Calculated properties

r²SCAN-D4//ωB97X-D3(BJ) run on intermediate of the gas-phase silylation Rh(MeCp)(chd) + SiH4 → Rh(SiH3)(chd) + MeCpH, singlet, whose only reacting bonds are the old Rh-C and the new Rh-Si, off the path; MeCpH: 1-methylcyclopentadiene, chd: 1,3-cyclohexadiene (remark: not checked against measurements) finished: enthalpy at 298 K with respect to the infinitely separated reactants = -24.3 kJ mol⁻¹
binary-encounter-Bethe (BEB) theory on G0W0 levels//ωB97X-D3(BJ) run on gaseous ZrMeF, name: fluoro(methyl)zirconium (remark: not checked against measurements; a ground state's spin is unsure) finished: total electron impact ionisation cross-section at 8 eV = 0.376 Å², total electron impact ionisation cross-section at 10 eV = 1.12 Å², total electron impact ionisation cross-section at 12 eV = 1.98 Å², total electron impact ionisation cross-section at 15 eV = 3.23 Å², total electron impact ionisation cross-section at 20 eV = 5.46 Å², total electron impact ionisation cross-section at 30 eV = 8.13 Å²
HSE run on alpha-Al2O3, complex formed by an Al vacancy and a Hf dopant on an Al site, charge 0, spin 1, about C1 symmetry, nucleus: O with 4 Al at 1.85 to 2.08 Å, 2.29 Å from the atom with the most spin finished: Fermi contact hyperfine coupling a_iso of ¹⁷O = -17.1 MHz, anisotropic ¹⁷O hyperfine coupling constant b (A∥ = a + 2b) = -12.0 MHz, CQ(¹⁷O) = 3.43 MHz, asymmetry of the EFG tensor = 0.72, Voronoi atomic spin population ρ = 0.138 electrons, s-orbital spin population in the atom's PAW sphere = 0.005 electrons
harmonic transition-state theory on RPBE//rev-vdW-DF2 run on the reaction SiH3Cl* → SiH3* + Cl* on Si-terminated MnP-type RhSi(011) (axes b < a < c) precovered with 4.4 PF3 per nm², 1.58 nm² cell (remark: an adsorbed state may be short-lived; the reactant is unbound in this method, so this means little) finished: decadic logarithm of the forward rate coefficient in s⁻¹ at 200 °C = -12.5, decadic logarithm of the forward rate coefficient in s⁻¹ at 300 °C = -8.4, decadic logarithm of the forward rate coefficient in s⁻¹ at 400 °C = -5.6
HSE run on β-Ga2O3 (C2/m), Al on Ga's site next to Ca on Ga's site, charge 0, spin 1/2, on the Ga site with 6 O at a mean 2.00 Å and the Ga site with 6 O at a mean 2.00 Å, about C1 symmetry, nucleus: O with 1 Ga at 1.92 Å, 1 Al at 1.96 Å and 1 Ca at 2.32 Å, with the most spin finished: atomic p spin population ρp (PAW sphere) = 0.667 electrons
PW6B95-D3(BJ)//ωB97X-D3(BJ) run on product complex of the gas-phase protolysis Rh(EtCp)(CO)2 + HBr → RhBr(CO)2 + EtCpH, singlet; EtCpH: 1-ethylcyclopentadiene (remark: not checked against measurements) finished: enthalpy at 298 K with respect to the infinitely separated reactants = -38.4 kJ mol⁻¹
PBE0-D3(BJ) on r²SCAN+rVV10 geometries run on amorphous SiOₓ with x = 1.75 (modelled as Si40O70), reaction Si-Si + HCl → Si-Cl + H-Si of one molecule with one Si-Si bond, at one 2.35 Å bond picked for a low transition state, with the attacked Si bonded to 3 O and 1 Si, and the leaving Si to 3 O and 1 Si at angles of 105°, 112° and 116° to the bond (remark: the glass is a bond-switching model) finished: calculated Γ-point band gap of the cell before the molecule is introduced = 6.75 eV, calculated Eg(Γ) of the cell in the reactant complex = 6.75 eV, calculated transition-state band gap at Γ = 6.53 eV, calculated product-state energy gap of the cell at the Gamma point = 6.71 eV
ωB97X-D3(BJ) run on gaseous W(CH3O)2Br3 finished: magnitude of the dipole moment = 3.44 D
r²SCAN run on hexagonal La2O3 (P-3m1), Al dopant on a La site, charge +1, C1 but nearly Cs symmetry, local vibrational mode: the 4th highest of 4 (remark: its lab check passed, but had no case like this) finished: wave number within the harmonic approximation = 611 cm⁻¹
DD-r²SCAN run on hexagonal GaN, complex formed by interstitial N and a Fe dopant on a Ga site, charge-state-specific ground-state geometry (remark: not checked against measurements) finished: lowest diagonal component of the elastic dipole tensor in its principal axes, for charge state +1 and a Fermi level at the valence band edge (positive if it swells the crystal) = 10.3 eV, intermediate principal value of the elastic dipole tensor (positive = expansive) for charge state +1, Fermi level at the VBM = 14.5 eV, maximum eigenvalue of the elastic dipole tensor Pij for q = +1 and EF = E_VBM (positive = expansive) = 23.2 eV
DD-RSH-CAM run on MgSe4Zn3 (P-43m), Mo dopant on a Mg site, atomically ordered alloy finished: full width at half maximum of the emission band at 300 K for hole capture at charge 0 = 0.38 eV
r²SCAN run on tetragonal (P42/nmc) Hf0.5Zr0.5O2 with Ag on 6.25% of the cation sites and compensating vacancies on 4.69% of the O sites, stress-free, one quasi-random Hf15Zr15Ag2O61 cell (remark: not checked against measurements; the tetragonal cell is distorted, and is tetragonal only on average) finished: calculated electronic band gap (counting any defect levels) = 3.5 eV
LDA + Kubo-Greenwood on PBEsol geometries run on AlRu (Pm-3m), random substitution of aluminum by zirconium, 2.8 defects per 100 lattice sites, i.e. 6% of the Al sublattice, static lattice, directionally averaged finished: residual resistivity ρ0 = 12.7 μΩ-cm, specific residual resistivity of the defects ρ0/c = 4.5 μΩ cm per % of sites
r²SCAN run on amorphous In-Ga-Zn-O (In:Ga:Zn = 1:1:4), O atom (bonded to 1 Ga and 3 Zn; 3.81 Å from the defect) at interstitial H (charge -1; as H on metal; nearest metals Zn at 1.8 Å, Ga at 1.8 Å, Zn at 2.2 Å, Zn at 2.5 Å and Zn at 2.7 Å) (remark: not checked against measurements; a learned potential made the glass; usually not the lowest form at this charge; without the cell's charged background, about 0.2 eV higher per unit of positive charge; with the core hole its sign may differ) finished: initial-state chemical shift of the O 1s binding energy from its mean in the defect-free film = 0.13 eV, initial-state contribution to the O 1s binding energy shift, referenced to the same atom with no defect present = -0.19 eV
G0W0@ωB97X-D3(BJ)//ωB97X-D3(BJ) run on gaseous GaMe(NHtBu), name: (tert-butylamido)(methyl)gallium (remark: not checked against measurements) finished: ionisation energy of occupied level 1, counted from the highest, degenerate levels grouped = 7.3 eV, ionisation energy of occupied level 2, counted from the highest, degenerate levels grouped = 8.6 eV, ionisation energy of occupied level 3, counted from the highest, degenerate levels grouped = 10.2 eV, ionisation energy of occupied level 4, counted from the highest, degenerate levels grouped = 10.7 eV, ionisation energy of occupied level 5, counted from the highest, degenerate levels grouped = 11.8 eV, ionisation energy of occupied level 6, counted from the highest, degenerate levels grouped = 12.0 eV
rev-vdW-DF2 run on bare Mo(110) surface, band of the rock of CH2 bonded to C and three Mo (one mode per cell) at the reacting site after the step Et* → CH2=CH2* + H* (earlier: Et is adsorbed alone), lateral cell size 1.1 nm² (remark: such values missed their lab check in r2SCAN+rVV10; the product may have lower forms) finished: wave number (harmonic) = 652 cm⁻¹
RPBE at r²SCAN's lattice run on ZB InP, complex formed by P on the In site and P on the In site, charge 0, C1 symmetry, local vibrational mode: the 3rd highest of 15 found about its light atoms (remark: further local modes may be missing) finished: harmonic mode frequency ω (64-site supercell, Brillouin zone sampled at one point) = 368 cm⁻¹
r²SCAN run on H_i in a-In-Al-Zn-O (In:Al:Zn = 3:1:2), charge state q = +1, hydroxyl with r(O–In) = 2.25, 2.26, 2.42 Å and r(H···O) = 1.96 Å to the next O (remark: a learned potential made the glass; this method's wavenumbers just missed their lab check) finished: harmonic O–H stretch wavenumber = 3386 cm⁻¹, O–H bond distance = 0.984 Å, net atomic charge of H from Bader analysis = 0.60 e
harmonic transition-state theory on optB88-vdW//rev-vdW-DF2 run on the reaction Ni(CH2CHCH2)2* → Ni(CH2CHCH2)(CH2CHCH)* + H* on Al/Ni-terminated NiAl(110) precovered with 10.7 H per nm², 0.94 nm² cell (remark: the same calculation in rev-vdW-DF2 missed its lab check on clean surfaces' barriers; the layer rearranges into a higher form than its reference, and a lower one may exist; may be too fast, as any rise to the separated fragments isn't counted) finished: decadic logarithm of the forward rate coefficient in s⁻¹ at 200 °C = -0.4, decadic logarithm of the forward rate coefficient in s⁻¹ at 300 °C = 1.9, decadic logarithm of the forward rate coefficient in s⁻¹ at 400 °C = 3.5, log₁₀ of the reaction probability per gas-surface collision at 300 °C, without blocking by the layer = -8.3
r²SCAN run on monoclinic O2Zr, Tc dopant on a Zr site, total spin moment of 2 μB in the -3 charge state and 1 μB in the -4 charge state, with a metastable structure in the -4 charge state (remark: one charge is never the lowest (negative U); the spin is unsure; one charge would lose its carrier to a band; such energies were too low in their lab check) finished: vertical photoionisation energy for electron release from charge state -4 = 0.95 eV
r²SCAN run on amorphous ternary oxide containing indium and gallium in a mole ratio of 1 to 2, In atom (bonded to 5 O; to 6 O without the defect; 2.37 Å from the defect) at an O vacancy (charge +2; the missing O was bonded to 3 In and 1 Ga; nearest metals Ga at 2.3 Å, In at 2.3 Å, In at 2.4 Å, In at 2.7 Å and Ga at 2.9 Å) (remark: such values missed their lab check, which had only other elements; a learned potential made the glass) finished: nuclear quadrupole interaction constant C_Q(¹¹⁵In) = 237 MHz, asymmetry ηQ of the quadrupole coupling tensor = 0.52
r²SCAN+rVV10 run on otherwise bare IrO2(110) slab with adsorbed methanol, molecular adsorption, coverage 0.83 nm⁻² (remark: the thin slab distorts) finished: net QTAIM charge of the adsorbate = 0.16 e, change in work function on adsorption (ΔΦ) = -0.55 eV
LC-ωPBE-D3(BJ)/SMD//B3LYP-D4 run on wet chemical oxidation of the Si-Si bond in silicon (cluster model SiH(SiH3)2-SiH3) by aqueous HO2⁻, without extra explicit H₂O, c(etchant) = 1 mol/L, stepwise oxidation route (remark: this method missed its lab check; with so few waters the barrier may be far off) finished: ΔG‡(25 °C, largest rise from reactants or any earlier minimum) = 42.5 kJ mol⁻¹, log10(k_Eyring/s⁻¹) per bond at 25 °C with 1 mol/L etchant = 5.4
B3LYP-D4/C-PCM with no outer waters run on [Pt(C3H4N2)2(H2O)2]2+ cation in aqueous media, square planar, singlet, ligand bound by 2 ring N, protonated at ring N ×2; ligand, in any protonation state: imidazole finished: highest harmonic vibrational frequency = 3773 cm⁻¹
LAK on r²SCAN geometries run on amorphous In-Ga-Zn oxide (In:Ga:Zn = 2:1:3), Zn atom (bonded to 5 O; to 4 O without the defect; 2.30 Å from the defect) at interstitial H (charge -1; as a hydroxyl; nearest metals Zn at 2.3 Å, Zn at 2.4 Å, Ga at 2.7 Å, Zn at 2.9 Å and Ga at 3.0 Å) (remark: such values missed their lab check; a learned potential made the glass; it may ionize in a larger cell; metals trap two of the electrons, and in HSE06 such forms are almost never as stable as charge +1) finished: nuclear quadrupole coupling constant C_Q of ⁶⁷Zn = -13.1 MHz
HSE06 on r²SCAN geometries run on CSi (F-43m), interstitial Si at the Si core of the 90° Shockley partial, Burgers vector 1/6⟨112⟩, line along ⟨110⟩, glide plane (111), core structure: glide set, with the double-period reconstruction, one defect per 12.3 Å of line (remark: not checked against measurements; an electronic state is unsure) finished: equilibrium charge state q at the dislocation core for EF = E_VBM + Eg/2 = 2 e, equilibrium charge state q in the bulk for EF = E_VBM + Eg/2 = 3 e, charge transition level ε(+2/0) at the dislocation core, relative to the bulk VBM = 1.66 eV, (+3/+2) transition level above the bulk valence band maximum for the defect in bulk material = 1.75 eV, (+2/0) transition level above the bulk valence band maximum for the defect in bulk material = 1.85 eV
DFT-LDA run on polar orthorhombic (Pca21) Hf0.5Zr0.5O2 with Ga on 6.25% of the cation sites and P on 6.25% of the cation sites, stress-free, one quasi-random Hf14Zr14Ga2P2O64 cell (remark: not checked against measurements) finished: one third of the trace of the optical dielectric tensor = 5.13
r²SCAN+rVV10//rev-vdW-DF2 run on adsorbed Si3H8 on dmap-precovered (1.9 nm⁻²) Ni/Si-terminated NiSi(111), 1.54 nm² cell, dmap: 1-dimethylamino-2-propoxide (remark: the same calculation in rev-vdW-DF2 missed its lab check on clean surfaces; an adsorbed state may be short-lived; it may split as it lands; the layer has a lower arrangement that the search missed; the clean surface's cell may differ in width) finished: E_ads − E_ads(clean surface), positive if weaker = 0.21 eV
HSE06-D3(BJ)//r²SCAN+rVV10 run on NH2/OH/NH-terminated a-Si2N2O (1.7, 3.4 and 3.4 groups/nm², respectively), etch step (*N)(*O)2Si(NH2) + H2O(g) → (*O)2Si(NH2)(OH) + *NH (H2O breaking the Si-N back bond), 1.18 nm² slab cell, reaction at the Si with starting bonds of 1.63 and 1.64 Å to O and 1.71 and 1.72 Å to N, of which the 1.72 Å one is cleaved (remark: r2SCAN+rVV10 missed its lab check on barriers; a higher saddle may lie on the way; its edge-sharing tetrahedra may be unusually reactive; one patch of a glass that a learned potential made; one site of one small amorphous model; the surface is metastable, as it has a lower form) finished: forward barrier from the adsorbed state = 1.70 eV, transition-state energy minus the sum of the isolated reactant energies = 0.83 eV, backward activation energy Ea,b = 0.77 eV
GGA-PBEsol run on superlattice of alternating (110) layers of rock-salt MgO and ZnO, 2 and 1 cation planes in turn, stress-free, space group Immm, pseudocubic axes a ≤ b (remark: the same calculation in PBEsol on the r2SCAN+rVV10 structure missed its lab check) finished: a-axis high-frequency permittivity ε∞ = 3.75, ε∞ along b = 3.75, ε∞ (E ∥ c) = 3.88
r²SCAN+rVV10 run on α-cristobalite SiO2(101) with 4.9 single silanols per nm², band of the bend of OH bonded to La (one mode per cell) at the reacting site after the step La-O-H* + HfCl4 → La-O-HfCl3* + HCl (earlier: LaCp3 binds at O-H and loses Cp as CpH, then H2O replaces the grafted group's Cp with OH, releasing CpH (twice)), 1.6 nm² cell (remark: the product may have lower forms; less sure, as it couples to atoms that were held) finished: fraction of the band's vibrational character from the assigned motion = 69 %
HSE06 on r²SCAN geometries run on amorphous In-Ga-Zn-O (In:Ga:Zn = 5:1:6), Zn atom (bonded to 4 O; 3.03 Å from the defect) at an O vacancy (charge +2; the missing O was bonded to 4 Zn; nearest metals Zn at 2.5 Å, Zn at 2.6 Å, Zn at 2.6 Å, Zn at 2.9 Å and Zn at 3.0 Å) (remark: such values missed their lab check; a learned potential made the glass) finished: nuclear quadrupole coupling constant C_Q of ⁶⁷Zn = 31.3 MHz